DFT results

formula	symmetry	system	method	remark	result
single-layer CuYP<sub>2</sub>S<sub>6</sub> with the CuInP<sub>2</sub>S<sub>6</sub> structure	-	with the ferroelectric distortion removed, ferroelectric-phase lattice kept	DFT-LDA	not checked against measurements	energy relative to the polar form 134.68 meV per 10-atom cell
HF adsorbed on the Ru/Si-terminated (110) facet of RuSi with CsCl-type structure at an F precoverage of 15.4 per nm²	-	slab area 0.97 × 10⁻¹⁴ cm² per cell	rev-vdW-DF2	the surface itself rearranges; the layer rearranges into a lower form than its reference; an adsorbed state may be short-lived; the layer has a lower arrangement that the search missed; the search may have missed a lower arrangement of the layer; may include a further rebuilding of the surface; the layer is metastable	F-H bond length within the adsorbate 0.94 Å
ferroelectric Pca2_1 Hf<sub>0.5</sub>Zr<sub>0.5</sub>O<sub>2</sub>(111) film sandwiched between Ru(0001) electrodes under short-circuit conditions	-	6 cation planes thick, ordered alloy, hcp Ru strained to fit the film, abrupt single-domain model, polarization counted from cubic fluorite, with W in place of the metal of the electrode's first plane at its top interface	r2SCAN+rVV10	not checked against measurements	difference between the polarities in the two interfaces' mean electron barrier (polarized up minus down) -0.30 eV; energy difference between the polarities (polarized up minus down) 0.04 J/m²; voltage on the top electrode that makes both polarities equally stable (to first order) -0.07 V
magnesium monoxide (MgO)	Fm-3m	Vac<sub>O</sub>–Ti<sub>Mg</sub>, charge 0, spin 1, about C4v symmetry, nucleus: O with 5 Mg at 2.08 to 2.12 Å and 1 Ti at 2.14 Å, 2.14 Å from the atom with the most spin, mean of 4 alike	PBEsol on HSE06 geometries	-	isotropic ¹⁷O hyperfine coupling a 0.20 MHz; axial ¹⁷O hyperfine coupling b (A∥ = a + 2b) -2.79 MHz; quadrupole coupling eQVzz/h of ¹⁷O 0.84 MHz; net spin on the atom (in its Voronoi cell) 0.042 electrons
a-HfO<sub>2</sub>-coated a-InGa<sub>3</sub>Zn<sub>2</sub>O<sub>8</sub>	-	Hf atom (bonded to 8 O at 1.99 to 2.40 Å; 3.2 Å from the defect's centre; 2.9 Å into the amorphous HfO2 from the interface) at an O vacancy with added N (charge +4; spin moment 1 μB; 0.3 Å into the amorphous HfO2 from the interface) in a stack	r2SCAN ΔSCF on HSE06 geometries	atoms' shifts narrowly missed their lab check; one small model of the interface; the mean of any spin-split line; includes a wider rearrangement of the stack; atoms move off their sites; the frozen core made Hf's shifts 21% too large in test molecules	core-level Hf 4f binding-energy shift (relative to the mean line inside the amorphous HfO2 without the defect) 0.44 eV
ferroelectric orthorhombic hafnium(IV) oxide	-	O<sub>i</sub>–O<sub>i</sub>, charge 0, at a 3-fold site of O, C1 symmetry, atom: one of the defect's two O, with 1 O and 3 Hf as neighbours	r2SCAN meta-GGA	-	single-atom (Einstein) wavenumber (stiffest axis, with all other atoms held) 710 cm-1; single-atom (Einstein) wavenumber (middle axis, with all other atoms held) 572 cm-1; single-atom (Einstein) wavenumber (softest axis, with all other atoms held) 283 cm-1
reaction Ru(C2H5)Cp(CO)2* → Ru(cyclo[CCHCHCHCH])(C2H5)(CO)2* + H* on Ru(10-15) precovered with 8.9 O per nm²	-	slab area 1.69 × 10⁻¹⁴ cm² per cell	RPBE//rev-vdW-DF2	the layer rearranges into a higher form than its reference, and a lower one may exist; the layer has a lower arrangement that the search missed; the search may have missed a lower arrangement of the layer	activation barrier from the adsorbed reactant 0.93 eV
beta-trisilicon tetranitride	-	Hg<sub>Si</sub>, charge 0, spin 1, about Cs symmetry, nucleus: Hg with 4 N at 2.04 to 2.16 Å, part of the defect, 2.16 Å from the atom with the most spin	DD-PBE0 on HSE06 geometries	the isotropic part lacks core polarization	isotropic ¹⁹⁹Hg hyperfine coupling a -524 MHz; axial ¹⁹⁹Hg hyperfine coupling b (A∥ = a + 2b) 46.8 MHz
the reaction MoP(PF3)2* → Mo(PF3)2* + P* on Mo/N-terminated β-Mo2N(001)	-	-	optB88-vdW//rev-vdW-DF2	the same calculation in rev-vdW-DF2 missed its lab check; the saddle has no imaginary mode on a rigid slab	activation barrier from the adsorbed reactant 0.07 eV
a single W adatom on Ti(0001) under 3% of biaxial compression	-	-	r2SCAN+rVV10	this method missed its lab check on metal adatoms; functionals disagree on its spin; the clean slab's structure differs between functionals	adsorption energy from the free atom (negative if bound) -5.692 eV
zinc-blende indium monophosphide	-	P<sub>In</sub>–N<sub>P</sub>, charge +1, spin 1/2, about C3v symmetry, nucleus: In with 1 N at 2.21 Å and 3 P at 2.56 to 2.58 Å, 2.21 Å from the atom with the most spin, mean of 3 alike	PBEsol on HSE06 geometries	this charge is never the stable one	net spin on the atom (in its Voronoi cell) -0.009 electrons
metathesis reaction In(CH<sub>3</sub>)<sub>3</sub> + SiF<sub>4</sub> → In(CH<sub>3</sub>)<sub>2</sub>F + SiF<sub>3</sub>CH<sub>3</sub> in the gas phase	-	-	transition-state theory with Eckart tunneling on ωB97M-V//ωB97X-D3(BJ)	not checked against measurements	log10 of the reaction probability per collision (100 °C, high-pressure limit) -13.7; log10 of the reaction probability per collision (200 °C, high-pressure limit) -12.0; log10 of the reaction probability per collision (300 °C, high-pressure limit) -10.8; log10 of the reaction probability per collision (400 °C, high-pressure limit) -10.0